{"compound": "methylated amorphous SiO2 with 2.8 × 10¹⁴ Si-CH3/cm² and 1.4 × 10¹⁴ OH/cm² (SiOCH model)", "system": "reaction [C8H18O3P]* + Ru(tmm)(CO)3 → [C8H18O3P]Ru(tmm)(CO)2* + CO (Ru(tmm)(CO)3 = tricarbonyl(trimethylenemethane)ruthenium) at a full inhibitor layer of octylphosphonic acid (bound by OctPO3H2 + OH* → PC8H18O3* + H2O; 0.7 per nm²), 1.45 nm² cell, gas at 10 Pa", "method": "transition-state theory on r2SCAN+rVV10", "remark": "not checked against measurements; an unconfirmed saddle; one patch of a glass that a learned potential made; the slab may have a lower form; with estimated vibrations", "Arrhenius activation energy for reaction from the adsorbed state (250 °C) [eV]": 1.96, "log₁₀ of the Arrhenius prefactor for the surface reaction starting from the adsorbed state, in s⁻¹, at 250 °C": 13.1, "log10 k_fwd (k_fwd in s⁻¹, adsorbed reactant) at 250 °C": -5.8, "log10 of the backward rate constant (s⁻¹) at 250 °C": 9.0, "lg of the reactive collision probability at the surface at 250 °C": -18.3}